Relaxed structures from a DFT study of a Ge vacancy near the interface of HfO2/SiO2 on Si0.75Ge0.25(001) strained to Si

They can include metastable forms and reference structures, such as a clean host or a free molecule. Learned potentials proposed many of the starting structures, and made any amorphous part.

A periodic cell (Ge21H4Hf33O130Si100, charge -4), relaxed in r2SCAN:
288
Lattice="10.8885 0 0 0 10.8885 0 1.0626 -0.3853 38.1647" pbc="T T T"
O 2.83 2.648 0.112
O 2.544 8.914 0.13
O 8.276 8.068 0.172
Si 1.628 1.531 0.288
Si 3.984 3.808 0.267
Si 9.417 9.222 0.281
H 4.071 10.731 0.29
Si 2.019 7.372 0.385
Si 7.448 1.755 0.53
Si 9.15 3.47 0.533
Si 7.105 6.966 0.471
Si 2.782 10.398 0.967
Ge 5.369 8.257 1.458
Si 3.064 5.593 1.595
Si 0.141 8.077 1.611
Si 8.438 -0.009 1.688
Si 5.589 2.67 1.66
Ge 8.255 5.309 1.729
Ge 0.119 2.616 1.755
Si 4.124 1.141 2.783
Ge 1.569 4.185 2.929
Si 1.579 9.489 2.9
Ge 6.921 9.473 2.928
Si 9.734 6.69 3.002
Si 6.888 3.991 3.135
Si 4.43 6.772 3.078
Si 9.761 1.219 3.181
Si 5.557 -0.01 4.298
Ge 2.957 2.655 4.265
Si 2.934 8.123 4.316
Si 8.337 2.636 4.428
Si 0.196 5.42 4.415
Ge 8.365 8.115 4.351
Si 0.306 10.784 4.434
Si 5.647 5.395 4.516
Si 6.948 1.269 5.71
Si 4.248 4.017 5.75
Si 1.574 6.79 5.71
Si 4.277 9.492 5.731
Si 9.767 9.454 5.74
Si 1.594 1.343 5.764
Si 9.726 4.028 5.772
Si 7.03 6.767 5.824
Ge 8.364 -0.063 7.097
Si 2.96 -0.007 7.127
Ge 5.607 2.637 7.113
Si 0.207 2.672 7.146
Ge 2.908 5.416 7.125
Si 5.641 8.141 7.147
Ge 11.079 8.078 7.142
Si 8.408 5.415 7.162
Si 9.73 1.307 8.503
Si 1.543 4.053 8.528
Ge 6.987 4.053 8.512
Si 4.307 6.761 8.524
Ge 1.569 9.513 8.511
Si 7.012 9.477 8.534
Si 4.29 1.305 8.567
Si 9.729 6.742 8.583
Si 11.035 -0.056 9.889
Si 5.694 -0.032 9.916
Ge 8.353 2.644 9.928
Si 2.948 2.737 9.88
Si 5.63 5.411 9.922
Si 11.099 5.393 9.938
Ge 2.961 8.126 9.938
Si 8.361 8.129 9.923
Si 1.551 1.341 11.113
Si 4.307 4.06 11.339
Si 9.697 4.059 11.268
Si 1.563 6.758 11.315
Si 6.984 6.774 11.268
Si 4.375 9.507 11.277
Si 9.694 9.491 11.336
Si 6.999 1.29 11.383
Ge 2.963 0.061 12.495
Ge 11.053 2.604 12.529
Ge 8.334 5.428 12.68
Si 2.98 5.483 12.691
Ge 5.683 8.133 12.738
Si 11.096 8.133 12.67
Si 8.336 -0.075 12.786
Si 5.659 2.682 12.751
Ge 1.559 4.022 13.867
Si 1.646 9.552 13.863
Si 4.284 1.288 14.075
Si 9.763 1.271 14.06
Si 6.978 4.061 14.15
Si 9.744 6.805 14.071
Si 4.238 6.857 14.184
Ge 7.036 9.469 14.341
Si 2.636 2.466 15.23
Si 10.921 5.165 15.219
Si 0.546 0.131 15.291
Si 8.703 2.928 15.308
Si 3.256 8.721 15.342
Si 5.054 10.368 15.39
Si 5.84 5.711 15.459
Si 8.261 7.788 15.631
O 1.567 1.333 15.735
O 9.816 4.056 15.778
O 7.073 6.7 15.884
H 0.804 5.768 16.326
O 8.153 2.174 16.646
O 3.048 3.287 16.567
O 11.189 10.196 16.692
H 5.291 -0.097 16.8
O 2.471 8.602 16.809
O 5.127 5.376 16.885
O 8.906 8.033 17.122
Si 1.281 9.323 17.677
Si 2.595 3.35 18.124
O 6.49 3.54 18.072
O 10.038 5.872 18.145
Si 7.865 2.686 18.16
O 1.075 3.954 18.242
Si 5.326 4.64 18.31
Si 9.792 7.46 18.376
O 11.228 8.206 18.365
O 9.243 3.426 18.626
O 2.679 1.86 18.708
O 3.834 4.179 18.787
Si 10.504 4.461 18.825
O 1.972 10.238 18.807
O 7.466 1.441 19.074
O 5.935 5.577 19.472
Si 2.078 0.722 19.679
O 9.025 7.709 19.795
O 0.573 1.229 20.03
O 6.667 10.036 20.106
Si 7.552 0.49 20.376
O 10.703 4.713 20.387
O 9.151 0.205 20.541
O 2.954 0.551 21.004
Si 6.368 5.199 21.003
Si 10.393 0.989 21.202
O 7.811 4.513 21.199
Si 9.207 7.972 21.405
O 4.117 8.155 21.404
Hf 5.94 8.839 21.496
O 5.281 4.136 21.599
O 7.105 1.187 21.744
O 3.241 5.723 21.745
O 6.366 6.651 21.731
O 10.407 8.902 21.747
O 10.019 2.385 22.002
Hf 9.673 4.428 22.003
O 9.323 6.548 22.235
O 7.868 8.549 22.198
O 2.835 3.135 22.297
Si 3.867 4.36 22.332
Si 3.148 7.24 22.332
O 1.647 7.727 22.262
O 11.027 0.243 22.487
O 5.313 10.277 22.754
Hf 3.198 0.966 22.944
O 11.256 4.771 23.272
Hf 0.784 9.199 23.277
Hf 7.591 6.688 23.53
O 2.636 9.964 23.459
Hf 6.618 0.911 23.659
O 4.903 1.98 23.678
O 1.607 1.777 23.862
O 3.635 7.258 23.931
O 3.824 4.596 23.993
O 6.441 5.065 23.98
Hf 10.452 1.519 24.113
O 8.42 2.039 24.13
O 8.835 4.87 24.101
Hf 1.837 3.803 24.281
O 6.008 7.714 24.326
Hf 4.646 9.323 24.589
O 11.481 7.811 24.79
Hf 10.426 6.018 24.862
O 8.8 7.453 24.949
O 6.552 10.222 24.935
O 10.68 10.619 24.919
Hf 4.994 5.987 25.108
O 3.79 0.379 25.223
Hf 7.458 3.639 25.174
O 11.01 3.045 25.396
O 1.391 5.457 25.545
O 6.54 1.76 25.646
Hf 4.505 2.267 25.826
O 2.682 3.063 26.041
O 5.554 4.076 26.103
O 3.392 8.684 26.052
Hf 2 7.266 26.292
O 6.73 6.294 26.465
O 3.717 6.084 26.672
O 8.632 9.754 26.72
O 9.917 6.038 26.777
Hf 6.606 -0.256 26.908
Hf 8.352 7.643 26.954
Hf 10.497 10.433 26.963
O 1.556 0.778 27.065
O 7.999 3.774 27.05
O 1.181 9.087 27.133
Hf 3.134 10.409 27.077
O 9.981 1.48 27.209
Hf 0.973 2.688 27.309
O 4.71 1.117 27.521
O 6.668 8.732 27.753
Hf 6.531 4.981 28.024
O 7.267 1.163 28.319
O 1.846 6.827 28.31
O 9.948 7.925 28.288
O 10.401 3.912 28.371
Hf 8.868 2.496 28.514
O 2.269 3.772 28.506
O 4.912 3.8 28.668
Hf 3.406 5.459 28.68
O 8.067 6.14 28.71
Hf 10.002 5.856 28.931
O 5.227 6.446 28.993
O 2.773 9.691 29.053
O 10.592 10.353 29.079
Hf 11.684 8.534 29.196
Hf 5.611 1.957 29.289
Hf 5.83 8.348 29.516
O 0.928 1.884 29.55
O 7.304 3.489 29.553
O 5.434 10.484 29.711
O 3.773 1.533 30.077
O 9.264 1.897 30.432
Hf 2.369 2.969 30.391
O 11.057 6.948 30.362
O 2.92 5.123 30.576
O 7.411 8.17 30.561
Hf 3.659 10.387 30.643
Hf 10.89 0.517 30.759
O 9.559 4.676 30.931
O 4.467 8.511 31.045
O 0.882 9.388 31.105
O 5.855 2.56 31.399
Hf 7.928 3.258 31.536
O 1.97 0.892 31.749
O 1.071 3.706 31.853
Si 7.726 8.419 32.118
Si 10.588 4.513 32.155
O 7.101 4.958 32.244
O 3.504 3.396 32.279
Hf 11.174 7.876 32.345
O 2.414 7.222 32.412
O 9.181 7.875 32.433
O 7.466 9.978 32.442
O 9.884 0.143 32.474
Si 4.854 2.625 32.683
Hf 2.526 5.201 32.668
O 7.79 1.729 32.794
O 3.238 9.863 32.805
O 11.25 5.811 32.853
O 4.292 1.135 33.048
O 6.517 7.617 32.953
Si 8.398 0.272 33.081
Si 2.776 0.494 33.123
O 4.752 5.966 33.106
Hf 4.098 7.981 33.061
O 9.756 3.586 33.238
Si 6.4 5.956 33.267
O 5.449 3.331 34.033
O 11.205 8.714 34.155
O 1.935 0.775 34.436
O 2.552 5.307 34.644
O 8.232 0.052 34.699
O 7.206 5.841 34.68
Si 9.977 3.415 34.893
O 3.448 7.776 34.927
O 11.517 2.885 35.192
O 8.795 2.47 35.426
O 3.476 2.531 35.476
Si 5.103 2.782 35.549
O 9.639 4.883 35.458
O 9.292 7.427 35.453
Si 1.948 1.94 35.577
Si 2.548 6.601 35.623
Si 10.778 8.118 35.587
Si 7.795 1.215 35.731
O 6.187 1.553 35.669
Si 8.494 6.033 35.671
O 1.001 6.993 35.935
O 5.401 3.745 36.825
O 10.793 9.171 36.852
O 1.821 1.247 37.019
O 7.859 5.93 37.15
O 3.123 6.234 37.094
O 8.114 0.732 37.224
H 10.664 3.503 37.356

A periodic cell (Ge21H4Hf33O130Si100, charge -3, net moment 1 μB), relaxed in r2SCAN:
288
Lattice="10.8885 0 0 0 10.8885 0 1.0626 -0.3853 38.1647" pbc="T T T"
O 2.803 2.571 0.096
Si 1.439 1.66 0.209
O 8.246 8.15 0.152
O 2.911 8.493 0.237
H 3.56 10.795 0.182
Si 3.989 3.704 0.284
Si 9.457 9.242 0.262
Si 2.029 7.131 0.394
Si 7.04 7.098 0.434
Si 7.467 1.773 0.509
Si 9.077 3.573 0.507
Si 3.444 9.769 1.256
Si 3.072 5.445 1.636
Si 0.193 8.054 1.561
Si 8.505 0.023 1.667
Si 5.614 2.603 1.682
Ge 8.17 5.399 1.735
Ge 5.443 8.358 1.744
Ge 10.925 2.753 1.79
Si 4.271 1.001 2.838
Si 1.663 9.417 2.88
Ge 1.624 4.11 3.021
Si 9.78 6.681 2.977
Si 6.896 3.974 3.139
Si 4.379 6.715 3.133
Ge 7.079 9.556 3.067
Si 9.804 1.233 3.186
Ge 3.022 2.536 4.28
Si 5.667 -0.004 4.439
Si 8.372 2.634 4.446
Si 0.222 5.4 4.434
Si 2.928 8.076 4.397
Ge 8.457 8.071 4.399
Si 0.383 10.772 4.394
Si 5.679 5.37 4.537
Si 9.851 9.45 5.747
Si 1.643 1.287 5.799
Si 7.031 1.29 5.807
Si 4.281 3.97 5.76
Si 9.765 4.009 5.799
Si 1.585 6.744 5.777
Si 7.071 6.738 5.848
Si 4.329 9.452 5.777
Ge 8.446 10.805 7.133
Si 3.01 -0.047 7.168
Si 0.254 2.642 7.16
Ge 5.651 2.642 7.168
Ge 2.942 5.361 7.152
Si 8.448 5.392 7.189
Ge 0.23 8.068 7.187
Si 5.689 8.105 7.183
Si 9.796 1.283 8.542
Si 4.351 6.715 8.546
Si 4.334 1.283 8.599
Si 1.58 4.013 8.562
Ge 7.035 4.046 8.563
Si 9.763 6.722 8.613
Ge 1.621 9.487 8.56
Si 7.067 9.453 8.555
Si 5.743 -0.057 9.926
Si 11.088 -0.077 9.923
Si 2.993 2.708 9.909
Si 11.137 5.368 9.95
Si 8.406 8.108 9.949
Ge 8.405 2.613 9.951
Si 5.668 5.392 9.956
Ge 3.013 8.083 9.958
Si 1.601 1.313 11.147
Si 9.745 4.034 11.287
Si 1.603 6.724 11.334
Si 7.025 6.754 11.293
Si 4.428 9.475 11.289
Si 7.046 1.257 11.401
Si 4.353 4.034 11.37
Si 9.739 9.473 11.36
Ge 3.013 0.022 12.504
Ge 11.098 2.577 12.539
Ge 8.376 5.395 12.678
Si 3.024 5.461 12.701
Ge 5.723 8.114 12.748
Si 11.141 8.107 12.676
Si 8.387 -0.099 12.793
Si 5.705 2.653 12.754
Ge 1.605 3.998 13.874
Si 1.689 9.523 13.881
Si 9.812 1.244 14.068
Si 4.33 1.258 14.073
Si 9.784 6.769 14.062
Si 7.023 4.034 14.153
Si 4.27 6.852 14.19
Ge 7.082 9.448 14.341
Si 2.685 2.434 15.216
Si 10.958 5.138 15.21
Si 0.59 0.111 15.294
Si 8.755 2.907 15.299
Si 5.879 5.696 15.429
Si 3.302 8.713 15.357
Si 5.097 10.345 15.381
Si 8.299 7.757 15.599
O 1.611 1.313 15.743
O 9.863 4.03 15.806
O 7.107 6.678 15.89
H 0.839 5.751 16.316
O 8.207 2.145 16.648
O 3.108 3.231 16.576
O 11.236 10.199 16.721
H 5.354 -0.115 16.789
O 2.528 8.608 16.849
O 5.151 5.354 16.859
O 8.951 8.008 17.101
Si 1.323 9.32 17.695
Si 7.895 2.666 18.142
Si 2.637 3.309 18.116
O 6.521 3.517 18.054
O 1.111 3.906 18.244
O 10.082 5.846 18.152
Si 5.348 4.608 18.265
Si 9.833 7.438 18.34
O 11.263 8.194 18.383
O 9.265 3.403 18.658
O 2.732 1.838 18.754
O 3.865 4.163 18.786
Si 10.543 4.426 18.804
O 1.985 10.215 18.879
O 7.459 1.446 19.088
O 5.967 5.536 19.446
Si 2.114 0.713 19.724
O 9.036 7.671 19.767
O 0.616 1.256 20.079
O 6.704 10.008 20.097
Si 7.579 0.478 20.361
O 10.755 4.688 20.377
O 9.183 0.207 20.497
Si 6.406 5.157 20.962
O 2.959 0.556 21.081
Si 10.393 1 21.195
O 7.852 4.511 21.247
Si 9.236 7.949 21.355
Hf 6.023 8.764 21.451
O 5.302 4.134 21.602
O 6.397 6.633 21.659
O 10.418 8.906 21.685
O 7.174 1.128 21.771
O 3.285 5.729 21.859
O 10.014 2.385 22.026
Hf 9.753 4.434 21.994
O 4.156 8.21 22.026
O 9.356 6.553 22.235
O 7.895 8.538 22.177
O 2.855 3.135 22.319
O 1.562 7.659 22.313
Si 3.914 4.331 22.379
O 10.959 0.232 22.506
Si 3.03 7.164 22.533
O 5.461 10.222 22.708
Hf 3.168 1.087 23.018
O 11.303 4.772 23.317
Hf 0.703 9.219 23.262
O 2.578 9.934 23.434
Hf 7.604 6.626 23.476
O 5.038 1.96 23.599
Hf 6.637 0.819 23.659
O 1.502 1.798 23.857
O 3.888 4.545 24.047
O 6.47 5.019 23.987
Hf 10.403 1.524 24.115
O 8.4 2.008 24.142
O 8.859 4.869 24.113
O 3.361 7.194 24.206
O 5.891 7.618 24.167
Hf 4.439 9.195 24.243
Hf 1.871 3.75 24.38
O 11.461 7.825 24.802
Hf 10.453 6.016 24.883
O 8.729 7.47 24.926
O 10.605 10.59 24.901
O 3.699 0.382 25.12
Hf 5.041 5.951 25.145
O 6.176 10.156 25.05
Hf 7.482 3.607 25.162
O 10.965 3.066 25.439
O 1.386 5.494 25.635
O 6.558 1.692 25.666
Hf 4.471 2.295 25.675
O 5.587 4.063 26.122
O 2.65 3.038 26.176
Hf 2.147 7.344 26.168
O 3.689 8.82 26.153
O 6.676 6.342 26.477
O 3.763 6.068 26.681
O 8.543 9.82 26.673
O 9.786 6.042 26.759
Hf 6.736 -0.168 26.898
Hf 8.28 7.643 26.91
Hf 10.477 10.427 26.945
O 1.404 0.794 26.995
O 1.255 9.146 27.011
Hf 3.01 10.551 26.998
O 7.979 3.806 27.051
O 9.877 1.464 27.213
Hf 0.903 2.742 27.342
O 4.661 0.932 27.448
O 6.443 8.876 27.701
Hf 6.48 4.971 28.029
O 9.96 8.018 28.143
O 1.93 6.95 28.233
O 7.218 1.195 28.344
O 10.343 3.959 28.361
Hf 8.834 2.542 28.517
O 2.159 3.884 28.53
O 4.851 3.779 28.646
Hf 3.368 5.514 28.669
O 8.008 6.23 28.68
Hf 9.934 5.909 28.884
O 5.212 6.457 29.011
O 2.748 9.787 28.977
O 10.594 10.374 29.039
Hf 0.826 8.563 29.119
Hf 5.535 1.952 29.306
O 0.894 1.917 29.495
O 7.256 3.53 29.541
Hf 5.736 8.394 29.52
O 5.369 10.56 29.801
O 3.681 1.58 30.023
O 11.033 7.005 30.262
O 9.248 1.943 30.422
Hf 2.312 3.035 30.374
O 7.362 8.269 30.491
O 2.896 5.178 30.571
Hf 3.559 10.431 30.635
Hf 10.866 0.546 30.722
O 9.495 4.747 30.868
O 4.356 8.54 31.013
O 0.922 9.42 31.036
O 5.801 2.578 31.376
Hf 7.882 3.302 31.53
O 1.915 0.933 31.725
O 0.995 3.754 31.815
Si 10.519 4.585 32.097
Si 7.682 8.467 32.059
O 7.031 4.99 32.217
O 3.449 3.432 32.257
O 9.143 7.916 32.344
Hf 11.14 7.943 32.3
O 9.85 0.134 32.413
O 2.352 7.272 32.409
O 7.423 10.014 32.428
Hf 2.468 5.246 32.637
Si 4.8 2.661 32.667
O 7.771 1.754 32.754
O 11.191 5.88 32.784
O 3.161 9.905 32.825
O 6.467 7.656 32.87
O 4.233 1.169 33.015
Si 8.374 0.296 33.051
Si 2.712 0.545 33.114
O 4.688 6.016 33.077
Hf 4.023 8.026 33.074
O 9.648 3.692 33.179
Si 6.334 6.008 33.226
O 5.417 3.358 34.009
O 11.165 8.75 34.111
O 1.857 0.878 34.404
O 2.482 5.298 34.599
O 7.128 5.926 34.645
O 8.238 0.091 34.669
Si 9.89 3.511 34.839
O 3.398 7.747 34.936
O 11.454 3.033 35.062
O 8.746 2.526 35.372
O 3.44 2.589 35.43
O 9.529 4.958 35.437
O 9.237 7.505 35.41
Si 1.873 2.095 35.494
Si 5.076 2.792 35.529
O 6.158 1.553 35.61
Si 8.409 6.131 35.64
Si 2.481 6.564 35.612
Si 10.744 8.154 35.552
Si 7.775 1.25 35.699
O 11.826 6.995 35.879
O 5.391 3.696 36.841
O 10.803 9.192 36.821
O 1.642 1.509 36.96
O 3.012 6.088 37.06
O 7.754 6.083 37.118
O 8.108 0.78 37.191
H 10.643 3.563 37.332

A periodic cell (Ge21H4Hf33O130Si100, charge -2), relaxed in r2SCAN:
288
Lattice="10.8885 0 0 0 10.8885 0 1.0626 -0.3853 38.1647" pbc="T T T"
Si 1.441 1.742 0.15
O 2.832 2.594 0.079
H 1.805 0.304 0.191
O 8.242 8.128 0.187
Si 3.977 3.774 0.262
O 2.914 8.815 0.344
Si 9.43 9.247 0.291
Si 7.054 7.052 0.449
Si 2.106 7.35 0.417
Si 7.474 1.768 0.493
Si 9.099 3.535 0.514
Si 5.611 2.633 1.614
Si 3.072 5.534 1.608
Si 0.187 8.07 1.58
Si 8.475 0.016 1.679
Ge 8.171 5.348 1.742
Si 3.471 9.685 1.694
Ge 0.056 2.69 1.776
Ge 5.474 8.243 1.846
Si 4.274 1.001 2.732
Ge 1.6 4.132 2.969
Si 9.781 6.645 2.976
Si 1.585 9.296 3.09
Ge 7.095 9.517 3.092
Si 9.8 1.193 3.194
Si 6.883 3.928 3.152
Si 4.368 6.64 3.217
Ge 2.962 2.493 4.21
Si 8.353 2.582 4.431
Si 0.196 5.354 4.439
Ge 8.457 8.018 4.41
Si 5.595 10.807 4.398
Si 2.901 7.958 4.498
Si 0.315 10.737 4.469
Si 5.666 5.287 4.572
Si 4.252 3.873 5.747
Si 6.973 1.241 5.765
Si 1.619 1.261 5.798
Si 9.732 3.959 5.794
Si 1.542 6.646 5.841
Si 4.287 9.399 5.795
Si 9.806 9.392 5.792
Si 7.053 6.69 5.852
Ge 8.38 10.753 7.122
Si 0.22 2.6 7.154
Ge 5.62 2.576 7.162
Ge 2.919 5.26 7.163
Si 8.431 5.347 7.188
Ge 0.2 8.012 7.211
Si 5.665 8.055 7.178
Si 2.984 10.81 7.164
Si 9.746 1.238 8.52
Ge 7.003 4 8.547
Si 4.319 6.661 8.53
Si 4.304 1.236 8.604
Si 1.543 3.947 8.579
Si 9.729 6.675 8.627
Si 7.024 9.405 8.562
Ge 1.591 9.451 8.556
Si 5.707 -0.101 9.932
Ge 8.373 2.575 9.938
Si 2.961 2.653 9.918
Si 5.638 5.348 9.947
Ge 2.987 8.039 9.943
Si 11.042 10.773 9.91
Si 11.109 5.326 9.956
Si 8.37 8.066 9.953
Si 1.562 1.262 11.146
Si 9.711 3.99 11.284
Si 1.576 6.691 11.328
Si 6.99 6.711 11.29
Si 4.392 9.429 11.285
Si 7.016 1.224 11.393
Si 4.322 3.992 11.363
Si 9.707 9.433 11.355
Ge 2.978 -0.024 12.508
Ge 11.066 2.538 12.54
Si 2.996 5.426 12.699
Ge 8.346 5.357 12.684
Ge 5.694 8.075 12.747
Si 11.112 8.072 12.676
Si 5.678 2.618 12.758
Si 8.357 10.756 12.794
Ge 1.571 3.967 13.869
Si 1.651 9.488 13.89
Si 4.298 1.224 14.072
Si 9.776 1.216 14.073
Si 9.753 6.74 14.065
Si 6.99 4 14.163
Si 4.239 6.817 14.19
Ge 7.048 9.417 14.338
Si 2.656 2.411 15.219
Si 10.933 5.112 15.214
Si 0.56 0.088 15.302
Si 8.726 2.879 15.315
Si 5.851 5.673 15.437
Si 3.27 8.681 15.366
Si 5.069 10.315 15.39
Si 8.27 7.735 15.607
O 1.586 1.287 15.747
O 9.837 4.005 15.805
O 7.086 6.648 15.895
H 0.816 5.723 16.319
O 3.077 3.228 16.566
O 8.195 2.124 16.672
O 11.208 10.178 16.727
H 5.32 -0.147 16.799
O 5.109 5.356 16.863
O 2.506 8.592 16.86
O 8.921 8.003 17.105
Si 1.298 9.304 17.701
O 6.524 3.549 18.037
Si 2.617 3.311 18.11
Si 7.883 2.679 18.155
O 1.097 3.918 18.25
O 10.049 5.849 18.158
Si 5.33 4.614 18.268
Si 9.804 7.44 18.35
O 11.24 8.183 18.391
O 2.702 1.831 18.732
O 9.259 3.405 18.666
O 3.853 4.144 18.787
Si 10.529 4.436 18.811
O 1.955 10.208 18.88
O 7.43 1.484 19.121
O 5.936 5.552 19.446
Si 2.075 0.716 19.701
O 9.019 7.701 19.779
O 0.58 1.266 20.056
O 6.671 10.058 20.135
Si 7.539 0.531 20.404
O 10.74 4.709 20.382
O 9.14 0.255 20.568
Si 6.383 5.189 20.962
O 2.929 0.569 21.059
Si 10.387 1.037 21.209
O 7.83 4.537 21.235
Si 9.208 7.988 21.368
Hf 5.992 8.803 21.476
O 5.283 4.164 21.608
O 6.379 6.664 21.657
O 10.377 8.957 21.72
O 7.106 1.201 21.797
O 3.255 5.766 21.849
O 10.023 2.424 22.044
Hf 9.718 4.472 21.988
O 4.128 8.245 22.003
O 9.332 6.586 22.236
O 7.868 8.568 22.192
O 2.845 3.159 22.332
O 1.539 7.7 22.321
Si 3.892 4.372 22.373
O 11.014 0.288 22.504
Si 3.01 7.204 22.531
O 5.416 10.277 22.728
Hf 3.149 1.066 22.976
O 11.281 4.831 23.306
Hf 0.685 9.254 23.277
O 2.573 9.969 23.445
Hf 7.579 6.665 23.483
Hf 6.597 0.87 23.688
O 4.943 1.992 23.693
O 1.561 1.84 23.894
O 3.845 4.599 24.035
O 6.451 5.049 23.981
Hf 10.42 1.569 24.118
O 8.846 4.902 24.113
O 8.401 2.03 24.154
O 3.348 7.236 24.205
O 5.873 7.657 24.165
Hf 1.833 3.846 24.346
Hf 4.428 9.238 24.287
O 11.451 7.868 24.82
Hf 10.424 6.071 24.885
O 8.721 7.504 24.925
O 10.623 10.636 24.898
Hf 5.024 5.976 25.145
O 6.187 10.19 25.066
O 3.694 0.397 25.172
Hf 7.479 3.645 25.163
O 10.979 3.113 25.42
O 1.371 5.527 25.621
O 6.567 1.725 25.693
Hf 4.505 2.271 25.809
O 2.678 3.071 26.099
O 5.576 4.079 26.111
Hf 2.137 7.368 26.184
O 3.695 8.82 26.187
O 6.678 6.359 26.464
O 3.748 6.083 26.683
O 8.571 9.849 26.676
O 9.79 6.077 26.76
Hf 6.759 -0.162 26.922
Hf 8.287 7.671 26.92
Hf 10.493 10.478 26.949
O 1.427 0.839 27.01
O 7.985 3.838 27.047
O 1.26 9.182 27.023
Hf 3.007 10.551 27.027
O 9.903 1.517 27.197
Hf 0.926 2.781 27.33
O 4.693 0.976 27.483
O 6.498 8.867 27.702
Hf 6.493 5.003 28.029
O 1.919 6.972 28.242
O 9.962 8.036 28.167
O 7.255 1.224 28.343
O 10.369 4 28.351
Hf 8.857 2.581 28.518
O 2.208 3.887 28.507
O 4.87 3.817 28.65
Hf 3.376 5.545 28.682
O 8.013 6.257 28.681
Hf 9.945 5.943 28.898
O 5.218 6.486 29.007
O 2.732 9.817 29.01
O 10.596 10.413 29.037
Hf 0.816 8.595 29.14
Hf 5.573 1.991 29.31
O 0.9 1.959 29.493
O 7.278 3.564 29.54
Hf 5.769 8.409 29.518
O 5.404 10.577 29.775
O 3.713 1.616 30.025
O 11.039 7.032 30.285
O 9.259 1.983 30.424
Hf 2.324 3.06 30.378
O 7.388 8.274 30.5
O 2.885 5.199 30.577
Hf 3.602 10.472 30.626
Hf 10.874 0.583 30.726
O 9.518 4.783 30.867
O 4.381 8.569 30.996
O 0.883 9.454 31.055
O 5.818 2.628 31.375
Hf 7.898 3.342 31.534
O 1.931 0.976 31.708
O 1.009 3.778 31.827
Si 10.537 4.615 32.099
Si 7.698 8.497 32.067
O 7.05 5.036 32.216
O 3.46 3.468 32.269
Hf 11.147 7.97 32.321
O 9.861 0.188 32.423
O 2.367 7.3 32.4
O 9.152 7.945 32.376
O 7.437 10.051 32.401
Si 4.817 2.701 32.663
Hf 2.483 5.28 32.663
O 7.771 1.792 32.755
O 11.21 5.901 32.807
O 3.18 9.946 32.785
O 6.474 7.697 32.879
Si 8.377 0.334 33.043
O 4.254 1.205 33.008
Hf 4.05 8.065 33.039
Si 2.731 0.583 33.093
O 4.702 6.053 33.077
O 9.647 3.725 33.171
Si 6.349 6.046 33.228
O 5.438 3.397 34.003
O 11.174 8.774 34.138
O 1.873 0.911 34.383
O 2.54 5.391 34.635
O 7.138 5.96 34.65
O 8.222 0.112 34.656
Si 9.898 3.536 34.827
O 3.41 7.873 34.903
O 11.472 3.081 35.03
O 8.773 2.535 35.372
O 3.449 2.632 35.413
O 9.535 4.975 35.44
O 9.255 7.518 35.441
Si 1.883 2.139 35.457
Si 5.086 2.839 35.518
O 6.17 1.604 35.627
Si 8.418 6.148 35.648
Si 2.534 6.687 35.613
Si 10.755 8.178 35.578
Si 7.783 1.272 35.693
O 11.866 7.046 35.917
O 5.376 3.761 36.824
O 1.639 1.567 36.926
O 10.79 9.208 36.859
O 7.756 6.078 37.125
O 3.158 6.353 37.068
O 8.119 0.772 37.177
H 10.648 3.561 37.342
